Computed values

We ran rev-vdW-DF2 on the band of the symmetric C-H stretch of CH3 bonded to N (one mode per cell) at the reacting site after the step SiMe3(NMe2) → SiMe3* + NMe2* on InP(110) (bare) (1.5 nm² cell) (remark: not checked against measurements; the product may have lower forms) and found that its infrared intensity (per cell, field normal to the surface) is 0.7 km/mol.

We ran GGA-PBEsol on the band of the torsion of CH3 bonded to N (mixed with the skeletal bend at N bonded to two C and Si; one mode per cell) at the reacting site after the step Hf-O-H* + SiH(NMe2)3 → Hf-O-SiH(NMe2)2* + HNMe2 (earlier: HfCl4 binds at O-H and loses Cl as HCl, then H2O replaces the grafted group's Cl with OH, releasing HCl (three times)) on α-cristobalite SiO2(101) with 4.9 single silanols per nm² (1.6 nm² cell) (remark: not checked against measurements; the product may have lower forms; rough, from few k-points) and found that its infrared intensity (per cell, summed over both in-plane directions) is 7.8 km/mol.

We ran rev-vdW-DF2 on the band of the symmetric C-H stretch of CH3 bonded to O (3 modes per cell) at the reacting site after the step Si-H* + Hf(OMe)4 → Si-Hf(OMe)3* + MeOH on H-saturated Si(100)-2×1 (two H per dimer, one on each Si) (1.2 nm² cell) (remark: not checked against measurements; the product may have lower forms) and found that its infrared intensity (per cell, field normal to the surface) is 47 km/mol.

When the band of the scissor of CH2 bonded to C and Ru (one mode per cell) at the reacting site after the step Ru(dmbd)(CO)3 → Ru(dmbd)(CO)2* + CO (dmbd = 2,3-dimethylbutadiene) on hydroxylated α-Al2O3(0001) slab bearing 15.3 bridging OH per square nanometer of surface (1.4 nm² cell) is calculated with r²SCAN+rVV10 (remark: not checked against measurements; the product may have lower forms), the infrared intensity (per cell, field normal to the surface) is 2.6 km/mol.

When the band of the bend of NH bonded to two Si (5 modes per cell) at the reacting site before the step N-H* + HfCl4 → N-HfCl3* + HCl on (10-10)-oriented β-Si3N4 with 4.5 NH2 and 4.5 NH surface species per nm² (1.3 nm² cell) is calculated with rev-vdW-DF2 (remark: not checked against measurements), the infrared intensity (per cell, field normal to the surface) is 2.2 km/mol.

We ran GGA-PBEsol on the band of the bend of OH bonded to two Hf (the higher in wavenumber of 2 such; 2 modes per cell) at the reacting site before the step O-H* + MoOCl4 → O-MoOCl3* + HCl on hydroxylated m-HfO2(-111) surface (OH coverage: 2.3 nm⁻² terminal, 2.3 nm⁻² bridging) (1.3 nm² cell) (remark: not checked against measurements; other bonds also changed, which the equation doesn't show) and found that its infrared intensity (per cell, field normal to the surface) is 0.7 km/mol.

When the band of the C-H stretch of CH3 bonded to Mo and Si (the lower in wavenumber of 2 such; 2 modes per cell) at the reacting site before the step Cl* + SiMe3* → SiMe3Cl (earlier: SiMe3Cl dissociates at its bond to Cl) on bare (110)-oriented Mo (1.1 nm² cell) is calculated with r²SCAN+rVV10 (remark: not checked against measurements), the infrared intensity (per cell, field normal to the surface) is 0.7 km/mol.

We ran r²SCAN+rVV10 on the band of the rock of CH3 bonded to C (mixed with the symmetric N-C stretch of CH bonded to two C and N; the 4th highest in wavenumber of 5 such; one mode per cell) at the reacting site after the step SiH3(NiPr2) → SiH3* + NiPr2* on bare Ru(0001) (1.0 nm² cell) (remark: not checked against measurements; the product may have lower forms) and found that its infrared intensity (per cell, field normal to the surface) is 1.1 km/mol.

When the band of the bend of IrH bonded to 9 Ir and Si (the higher in wavenumber of 2 such; one mode per cell) at the reacting site after the step SiH3* → SiH2* + H* (earlier: SiH4 dissociates at its bond to H) on bare (111)-oriented Ir (1.0 nm² cell) is calculated with GGA-PBEsol (remark: not checked against measurements; one H had left the Si atom beforehand, which the equation doesn't show; the product may have lower forms), the infrared intensity (per cell, field normal to the surface) is 0.3 km/mol.

We ran GGA-PBEsol on the band of the bend of OH bonded to In and Zn (the higher in wavenumber of 2 such; one mode per cell) at the reacting site before the step O-H* + O-SiH2(NHtBu)* → (O)2SiH2* + tBuNH2 (earlier: SiH2(NHtBu)2 binds at O-H and loses NHtBu as tBuNH2) on amorphous InGaZnO4 with a surface OH density of 6.9 nm⁻² (1.2 nm² cell) (remark: not checked against measurements; one small patch, and a learned potential made the glass; rough, from few k-points) and found that its infrared intensity (per cell, summed over both in-plane directions) is 75 km/mol.

When the band of the bend of SiH bonded to three C (8 modes per cell) at the reacting site after the step Si-H* + Hf(NMe2)4 → Si-Hf(NMe2)3* + HNMe2 on 4H-SiC(0001), with one H on each top Si atom (1.0 nm² cell) is calculated with GGA-PBEsol (remark: not checked against measurements; the product may have lower forms; less sure, as it couples to atoms that were held), the infrared intensity (per cell, field normal to the surface) is 1.0 km/mol.

We ran GGA-PBEsol on the band of the symmetric Hf-N stretch of N bonded to two C and Hf (one mode per cell) at the reacting site after the step O-H* + Hf(NMe2)4 → O-Hf(NMe2)3* + HNMe2 on MgO(111) hydroxylated to 13.1 bridging OH per nm² (0.9 nm² cell) (remark: not checked against measurements; the product may have lower forms; less sure, as it couples to atoms that were held) and found that its infrared intensity (per cell, field normal to the surface) is 6.1 km/mol.

When the band of the antisymmetric N-C stretch of CH3 bonded to N (mixed with the rock of CH3 bonded to N; the lower in wavenumber of 2 such; one mode per cell) at the reacting site after the step SiMe3(NMe2) → SiMe3* + NMe2* on bare (111)-oriented Rh (1.0 nm² cell) is calculated with r²SCAN+rVV10 (remark: not checked against measurements; the product may have lower forms), the infrared intensity (per cell, field normal to the surface) is 0.0 km/mol.

When the band of the rock of SiH3 bonded to Ge (2 modes per cell) at the reacting site after the step SiH4(g) → SiH3* + H* (at the two atoms of one dimer (bare Ge and bare Ge)) on (001) face of germanium (2×1 structure, rest of the surface covered with Cl) (2.6 nm² cell) is calculated with r²SCAN+rVV10 (remark: not checked against measurements; the product may have lower forms), the infrared intensity (per cell, field normal to the surface) is 0.9 km/mol.